Computed values

[rev-vdW-DF2] one Sc atom filling a single Co vacancy 0.1 Å beneath the Co/Si-terminated (100) facet of CoSi, Sc displaced from the lattice site after relaxation: signed vertical distance of Sc above the clean slab's top atoms = 0.73 Å, Sc offset from the lattice site = 0.80 Å, shortest Sc–Si distance = 2.61 Å, shortest Sc–Co distance = 2.84 Å, Bader net atomic charge Q(Sc) = 1.34 e, largest atomic displacement in the host lattice = 0.24 Å